DFT (r2SCAN) predicts that Zr4CoBi2 in I4/mcm has an interband imaginary permittivity ε″ at 0.5 eV of 38, an interband imaginary permittivity ε″ at 0.75 eV of 37, an interband imaginary permittivity ε″ at 1 eV of 32, an interband imaginary permittivity ε″ at 1.25 eV of 29, an interband imaginary permittivity ε″ at 1.5 eV of 25 and an interband imaginary permittivity ε″ at 2 eV of 20.
DFT (r2SCAN) gives cubic ZnTi₂Se₄ in Fd3̄m a 400–700 nm absorption cross section per volume of a sphere in water in the small-particle limit of 8.8 μm²/μm³ and a 700–1350 nm absorption cross section per volume of a sphere in water in the small-particle limit of 4.9 μm²/μm³.
DFT (r2SCAN) gives monoclinic LaAg₉Zn₃ in C2/m a D(EF) of 0.38 per eV per atom.
DFT (r2SCAN) gives tetragonal Ca₂NiPtN in P4/mmm a magnetization M of 0.00 μ_B/atom.
DFT (r2SCAN) gives monoclinic Pd₆Cu₂Sn in C2/m an average imaginary part of the interband relative permittivity (800–2500 nm) of 54.
DFT (r2SCAN) predicts that orthorhombic AgC₄PN₄F₂ in Pbcm has a shear modulus G of 2.8 GPa, an E-modulus of 7.6 GPa, a Poisson's ratio σ of 0.38, a volumetric mass density of 2.16 g/cm3, a B of 7.9 GPa and a universal elastic anisotropy index of 6.8.
DFT (r2SCAN) predicts that monoclinic Ca₂TiSn₂O₈ in C2/m has a n(Ti 3d) per atom summed over filled states of 1.9, a DOS-weighted average of E − E_VBM over occupied Ti 3d states of -2.87 eV, a n(Sn 5s) per atom summed over filled states of 0.7, a DOS-weighted average of E − E_VBM over occupied Sn 5s states of -5.79 eV, a n(Sn 5p) per atom summed over filled states of 0.9 and a DOS-weighted average of E − E_VBM over occupied Sn 5p states of -3.33 eV.
DFT (r2SCAN) predicts that orthorhombic Sr₃Rh₂Zn₉ in Immm has a ρλ product along the least favorable axis of 31.3 ×10⁻¹⁶ Ω m².
DFT (r2SCAN) gives tetragonal Sc₂MnZnC in P4/mmm an E_form of -0.49 eV/atom.
DFT (r2SCAN) predicts that Fe4CoB2P in I4/mcm has a NN B–B separation of 1.84 Å, a nearest-neighbour bond length d(Co–B) of 2.15 Å, a nearest-neighbour bond length d(Fe–B) of 2.15 Å and a nearest-neighbour bond length d(Fe–P) of 2.31 Å.
DFT (r2SCAN) predicts that Sc7In3 in Immm has an average Sc Bader charge of 1.07 e and an average In Bader charge of -2.39 e.
DFT (r2SCAN) predicts that orthorhombic Ba₂Pt₄In₃ in Cmce has a n(Ba 5p) per atom summed over filled states of 5.9, a band center ε_5p − EF of occupied Ba states of -13.41 eV, a n(Pt 5d) per atom summed over filled states of 9.2, a band center ε_5d − EF of occupied Pt states of -2.98 eV, a n(In 5s) per atom summed over filled states of 1.3 and a band center ε_5s − EF of occupied In states of -5.86 eV.
r2SCAN with spin–orbit coupling predicts that triclinic Sc₁₁Nb₃O₂₄ in P1 has a SOC-induced valence-band spin splitting of 0.00 meV and a conduction-band spin splitting of 0.00 meV.
r2SCAN with spin–orbit coupling gives tetragonal CaFeCoSi₂ in I4̄m2 a magnetocrystalline anisotropy constant of 0.28 MJ/m³ and a magnetic anisotropy ΔE of 0.13 meV per magnetic atom.
DFT (r2SCAN) predicts that tetragonal CaNiRuGa₂ in I4̄m2 has a principal EFG component Vzz at the Ga site of -5.99 ×10²¹ V/m², a Ga-site field-gradient asymmetry parameter of 0.33, a magnitude of the Ga quadrupole coupling constant of 24.8 MHz and a highest zero-field quadrupole resonance frequency of the Ga nuclei of 12.6 MHz.
DFT (r2SCAN) gives orthorhombic ordered Ba₁.₅Ca₀.₅Ge in Ibam a bulk modulus of 22 GPa.
DFT (r2SCAN) predicts that tetragonal CaHf(AsO₄)₂ in I4̄m2 has a shear modulus G of 69.4 GPa, an E-modulus of 181 GPa, a Poisson's ratio σ of 0.30, a volumetric mass density of 5.61 g/cm3, a B of 149 GPa and a universal elastic anisotropy index of 1.7.
DFT (r2SCAN) gives Y2Co2In3 in C2/m a slope of ln(magnetic moment) vs. ln(volume) of 1.24 and a B of 73.1 GPa.
r2SCAN+rVV10 shifted to the HSE06 gap predicts that monoclinic C₃H₉NOSi in P2₁/c has a long-wavelength refractive index of 1.61, a high-frequency dielectric constant of 2.59, a RI at 589 nm of 1.63, an optical anisotropy Δn in the long-wavelength limit of 0.127, a birefringence at 589 nm of 0.137 and an Abbe number (νd) of 45.
DFT (r2SCAN) predicts that orthorhombic ordered Hf₀.₅Zr₀.₅AsS in Imm2 has a 400–700 nm absorption cross section per volume of a sphere in water in the small-particle limit of 8.9 μm²/μm³ and a 700–1350 nm absorption cross section per volume of a sphere in water in the small-particle limit of 5.1 μm²/μm³.
r2SCAN+rVV10 predicts that orthorhombic Ba(OH)₂·3H₂O in Pnma has a nearest-neighbour bond length d(O–H) of 0.97 Å and a nearest-neighbour bond length d(Ba–O) of 2.70 Å.
DFT (r2SCAN) predicts that Fe2NiPd in I4/mmm has a plasma energy of 6.81 eV, a √⟨v_F²⟩ of 5.95 ×10⁵ m/s, a ρλ of 7.77 ×10⁻¹⁶ Ω m², a minimum plasma frequency of 6.65 eV, a largest principal plasma frequency of 6.90 eV and a figure of merit ρλ along the optimal transport axis of 7.33 ×10⁻¹⁶ Ω m².
DFT (r2SCAN) predicts that orthorhombic SrAgZn₂Sn in Imm2 has a D(EF) of 0.37 per eV per atom.
DFT (r2SCAN) predicts that tetragonal LiPuF₄ in I4₁/a has an E_form of -3.81 eV/atom.
r2SCAN+rVV10 predicts that orthorhombic ordered Mg₀.₄Cd₀.₂Zn₀.₄Se in Imm2 has a hole effective mass along the a axis of 0.25 m₀, a hole eff. mass (c direction) of 1.1 m₀ and a hole mass along the b-axis of 49 m₀.
DFT (r2SCAN) predicts that Sc6CoRu in I4/mmm has an average on-site plus induced spin moment μs per Co of 3.24 μ_B.
r2SCAN+rVV10 predicts that tetragonal FrLiS in P4/nmm has a density-of-states mass of conduction electrons of 0.45 m₀, a 300 K effective density of conduction-band states NC of 7.5e+18 cm^-3, a gap to the next-higher conduction band of 0.01 eV, an effective mass of holes of 1.7 m₀, a mdh* of 8.6 m₀ and a Nv at 300 K of 6.3e+20 cm^-3.
r2SCAN+rVV10 gives orthorhombic Bi₂In₃S₇ in Cmc2₁ a bulk modulus of 60 GPa.
DFT (r2SCAN) gives the 119Sn Mössbauer resonance in rhombohedral K₂Sn(NH₂)₆ in R3̄ a chemical isomer shift of tin relative to SnO₂ or CaSnO₃ of 0.46 mm/s, a Mössbauer quadrupole splitting of tin of -0.12 mm/s, a principal EFG component Vzz at the Sn site of 1.47 ×10²¹ V/m² and a Sn-site field-gradient asymmetry parameter of 0.00.
r2SCAN+rVV10 predicts that monoclinic Ca₄Mg[B₄O₆(OH)₆](CO₃)₂ in C2/m has a magnitude of the Mg quadrupole coupling constant of 10.4 MHz, a highest zero-field quadrupole resonance frequency of the Mg nuclei of 2.82 MHz, a principal EFG component Vzz at the C site of 3.25 ×10²¹ V/m² and a C-site field-gradient asymmetry parameter of 0.10.
r2SCAN+rVV10 shifted to the HSE06 gap predicts that Na2Ga3Sb3 in Pnma has a theoretical absorption onset relative to the band gap of 0.31 eV, a direct absorption edge (α = 10 μm⁻¹) of 1.79 eV, an α_dir(589 nm) of 26 per μm and an ideal solar cell efficiency for a 0.5 μm thick absorber with direct absorption only of 21.5 %.
DFT (r2SCAN) predicts that trigonal K₂Ca₂Ge₂O₇ in P3̄1m has a mean atomic volume of 14.5 Å^3/atom.